First-principles data

1. zincblende Si₀.₅Ge₀.₅(110) surface (F-43m, no. 216), H-terminated 17.7 Å slab: PBEsol distance between the film's outermost nuclei other than H 15.66 Å, shortest distance between two atoms other than H 2.390 Å